DFT results

HfZrO4 (Cmmm), Cr on Zr's site, in the growth that favours it most
functional: r2SCAN with HSE06 band edges
formation energy at the VBM for charge state +2: -0.98 eV
formation energy at the VBM for charge state +1: -0.11 eV

monoclinic KSb (#14), vacancy on the Sb sublattice, site 4e at 0.32 0.6 0.29
functional: DD-RSH-CAM
charge-state transition level (+/-) under the CBM: 0.49 eV

orthorhombic Pd₂Ba₆Ge (#69)
functional: r2SCAN+rVV10
Drude plasma energy ħΩ_p: 0.99 eV
RMS Fermi velocity: 2.24 ×10⁵ m/s
figure of merit ρ0λ: 119 ×10⁻¹⁶ Ω m²
lowest Drude plasma frequency: 0.76 eV
largest intraband plasma frequency: 1.16 eV
ρ0λ along the best axis: 89.1 ×10⁻¹⁶ Ω m²

TiCrSi (P4/nmm)
functional: r2SCAN+SOC
chromium orbital moment m_orb for S ∥ c: -0.011 Bohr magnetons
chromium orbital moment m_orb for S ∥ a: -0.011 Bohr magnetons

CaPtSbO6 (P-31c)
functional: r2SCAN
spin wave stiffness D: 387 meV Å²
A_exch: 1.3 pJ/m

tetragonal AuPdTi₂ (#123)
functional: r2SCAN
electric field gradient Vzz at Au: -17.0 ×10²¹ V/m²
asymmetry parameter η of the Au EFG tensor: 0.00
magnitude of the Au quadrupole coupling constant: 225 MHz
highest ν_NQR(Au): 113 MHz

ScNi2Si3 (I4/mmm)
functional: r2SCAN+SOC
magnetic anisotropy constant K: 0.039 MJ/m³
magnetocrystalline anisotropy energy: 0.021 meV per magnetic atom

tetragonal Zn₉Au₂Y (#141)
functional: r2SCAN
electric field gradient Vzz at Au: 11.6 ×10²¹ V/m²
asymmetry parameter η of the Au EFG tensor: 0.45
magnitude of the Au quadrupole coupling constant: 153 MHz
highest ν_NQR(Au): 79.2 MHz

PtIn6Ge2O9 (Fm-3m), In on Pt's site, in the growth that favours it most
functional: r2SCAN with HSE06 band edges
formation energy at the VBM for charge state +3: -1.35 eV
formation energy at the VBM for charge state +2: -0.06 eV

Ti2PdCu2 (P4/nmm)
functional: r2SCAN
electron count per formula unit in the interstitial region: 0.09

monoclinic SnGa₄S₇ (#7), electrons in the conduction band
functional: r2SCAN+SOC
maximum S²σ/τ at 300 K: 6.3 ×10¹⁰ W/(m K² s)

Cu3MgCo4O12 (Im-3)
functional: HSE06
theoretical energy gap: 1.36 eV

Na2As2Se5 (C2/m)
functional: r2SCAN+rVV10 shifted to the HSE06 gap
linear absorption coefficient (direct transitions, 589 nm): 31 per μm

SrCa2WO6 (R3)
functional: r2SCAN
square root of the c-axis mean-square displacement (MSD) of O at 298 K: 0.096 Å
u_rms,⊥c(O, 298 K): 0.093 Å

orthorhombic PdTi₃N (#74)
functional: r2SCAN
universal anisotropy index A^U: 0.43

ScMgNi10 (Pmmm)
functional: r2SCAN+SOC
magnetic anisotropy constant K: 0.62 MJ/m³
magnetocrystalline anisotropy energy: 0.058 meV per magnetic atom
magnetocrystalline anisotropy field μ₀H_A: 4.5 T
magnetic hardness parameter √(K/(μ₀M_s²)): 2.55
upper limit of the energy product: 24 kJ/m³

Tl3Cr2UTe6 (C2/m)
functional: r2SCAN+rVV10
electron occupation of the 6s subshell per thallium atom: 1.9
mean energy of the filled thallium 6s states measured from the Fermi level: -5.52 eV
electron occupation of the 6p subshell per thallium atom: 1.1
electron occupation of the 3d subshell per chromium atom: 4.8
mean energy of the filled chromium 3d states measured from the Fermi level: -2.36 eV
electron occupation of the 6d subshell per uranium atom: 2.3

triclinic V₃BiSr₂O₁₁ (#2), Mn replacing vanadium, site 2i at 0.14 0.11 0.84, in the growth that favours it most
functional: r2SCAN with HSE06 band edges
formation energy at the VBM for charge state +2: -1.31 eV
formation energy at the VBM for charge state +1: -0.35 eV
formation energy at the VBM for charge state 0: 1.19 eV
formation energy at the VBM for charge state -1: 4.14 eV
formation energy at the VBM for charge state -2: 7.29 eV

cubic SiC₂N₄(100) on tetragonal Ba₂ZrO₄(001)
functional: r2SCAN+rVV10
work of separation per unit area: 0.87 J/m^2
interfacial dipole shift: 2.37 eV

trigonal IrPtNiO₆ (#163), iridium-193 Mössbauer spectra
functional: r2SCAN
quadrupole splitting (QS) at the Ir site: 1.20 mm/s
electric field gradient Vzz at Ir: 7.75 ×10²¹ V/m²
asymmetry parameter η of the Ir EFG tensor: 0.00

tetragonal AuNi₃Ca₂Ge₄ (#115)
functional: r2SCAN
electric field gradient Vzz at Au: 4.05 ×10²¹ V/m²
asymmetry parameter η of the Au EFG tensor: 0.00

P-4m2 InGaP2(001) [zincblende (100)] on I-42d MgGeP2(001)
functional: HSE06
remark: not checked against measurements
conduction-band edge of the film above that of the substrate: -0.01 eV

monoclinic Tc₃Ca₂O₈ (#12)
functional: r2SCAN
TN: 78 K
magnetic transition temperature (MFA): 789 K
Curie-Weiss temperature θCW: -455 K
total magnon bandwidth W_mag: 118 meV
largest spin-wave velocity: 16 km/s
minimum spin-wave velocity: 0.16 km/s

tetragonal Sn₃Pd₄MgSr₂ (#115)
functional: r2SCAN
ratio of bulk modulus to shear modulus: 6.76
transverse wave speed cT: 1.27 km/s
Debye sound velocity vD: 1.44 km/s
Debye characteristic temperature: 151 K

Sr2MgGe2O7 (P-421m), Ge on Mg's site
functional: r2SCAN with HSE06 band edges
remark: further charges may be stable
charge-state transition level (2+/0) referenced to the VBM: 3.96 eV
charge-state transition level (2+/0) under the CBM: 1.53 eV

Co(O2)F2 (P2/c)
functional: r2SCAN+U+rVV10
m*_DOS (electrons): 14 m0
300 K effective density of conduction-band states NC: 1.3e+21 cm^-3
absolute energy difference between the majority- and minority-spin conduction band edges: 0.01 eV

Ca4AgZn2 (I4/mmm)
functional: r2SCAN
Drude plasma energy ħΩ_p: 4.03 eV
RMS Fermi velocity: 5.25 ×10⁵ m/s
figure of merit ρ0λ: 17.8 ×10⁻¹⁶ Ω m²
lowest Drude plasma frequency: 3.88 eV
largest intraband plasma frequency: 4.32 eV
ρ0λ along the best axis: 16.8 ×10⁻¹⁶ Ω m²

trigonal OsNa₃O₅ (#152)
functional: r2SCAN shifted to the HSE06 gap
n at 589 nm: 1.97

Mg6AuZn5 (P2/m), 197Au Mössbauer spectrum
functional: r2SCAN
quadrupole splitting (QS) at the Au site: 0.07 mm/s

trigonal TiMn₂Sr₃O₉ (#164)
functional: r2SCAN+SOC
manganese orbital moment m_orb for S ∥ c: -0.015 Bohr magnetons
manganese orbital moment m_orb for S ∥ a: -0.015 Bohr magnetons

orthorhombic ScAuBaTe₃ (#62), gold-197 Mössbauer spectra
functional: r2SCAN+rVV10
quadrupole splitting (QS) at the Au site: 0.32 mm/s
electric field gradient Vzz at Au: 2.76 ×10²¹ V/m²
asymmetry parameter η of the Au EFG tensor: 0.71

tetragonal Cd₅OS₄ (#119), valence-band holes
functional: HSE06+SOC
S (600 K, doping 1e+18 cm⁻³): 695 μV K⁻¹
S (600 K, doping 1e+19 cm⁻³): 497 μV K⁻¹
S (600 K, doping 1e+20 cm⁻³): 302 μV K⁻¹
S (600 K, doping 1e+21 cm⁻³): 124 μV K⁻¹